Calculated properties

Calculations on ZnTi6Se2 (space group No. 189) with r2SCAN meta-GGA yield an orbital-resolved DOS at EF for Ti 3d (eV⁻¹ per Ti atom) of 0.53, an orbital-resolved DOS at EF for Zn 3d (eV⁻¹ per Zn atom) of 0.020 and an orbital-resolved DOS at EF for Se 4p (eV⁻¹ per Se atom) of 0.038.
Calculations on C14H10N2O4S (space group No. 2) with r²SCAN+rVV10 yield a ΔE(VB1–VB2) of 0.23 eV.
Calculations on C6H9N3O5S (space group Cc) with r²SCAN+rVV10 shifted to the HSE06 gap yield a photon energy hν at the 1 per micron onset of direct absorption of 5.31 eV, a computed absorption onset energy minus bandgap of 0.02 eV, a photon energy hν at the 10 per micron onset of direct absorption of 5.60 eV, a direct-transition absorption coefficient α(589 nm) of 0.00 per μm and a photovoltaic efficiency limit of a 0.5 μm film from direct optical transitions of 0.0 %.
Calculations on Mg2BaCsF7 (space group No. 123) with r2SCAN meta-GGA yield a mh (∥ ab) of 4.8 m₀.
Calculations on monazite-type AmPO4 with r2SCAN meta-GGA yield an energy above hull (E_hull) of 0.0 meV atom⁻¹, an E_coh of 5.84 eV per atom, a ρ of 7.66 g/cm³ and a DFT+SOC formation energy of -3.015 eV per atom.
Calculations on CsAs4O6I (space group No. 191) with r²SCAN+rVV10 yield a ΔE(VB1–VB2) of 1.09 eV.
Calculations on WNa6O6 (space group No. 148) with r²SCAN shifted to the HSE06 gap yield a RI at 589 nm (polarization ⊥ c) of 1.84 and a c-axis refractive index at 589 nm of 1.89.
Calculations on Ga2PtSrSi (space group No. 44) with r2SCAN meta-GGA yield an average interband ε₂ between 800 and 2500 nm of 22.
With r2SCAN meta-GGA, we obtain for Zr4AlC2Se (space group P-6m2) a V/N of 17.0 Å³ per atom.
Calculations on ScAuGe (space group P63mc) with r2SCAN meta-GGA yield a first-neighbor distance r(Au–Ge) of 2.60 Å and a first-neighbor distance r(Sc–Au) of 2.84 Å.
With r2SCAN meta-GGA, we obtain for GaNb6Sb (space group No. 200) a bulk modulus B of 175 GPa.
With r2SCAN meta-GGA, we obtain for Zr2NiGa3 (space group Cm) a g(EF) of 0.46 per eV per atom.